- La2TiO4S (P4/nmm): a learned potential, on a structure that the potential relaxed and DFT didn't equilibrium volume V$_0$ from ML force field relaxation only (no DFT relaxation) 15.27 Å³ per atom, MLFF formation energy E$_{form}$ of the MLFF-optimised structure without DFT re-optimisation -3.414 eV per atom, energy relative to competing phases from a machine-learning potential, on a geometry optimized with the potential but not with DFT 40 meV per atom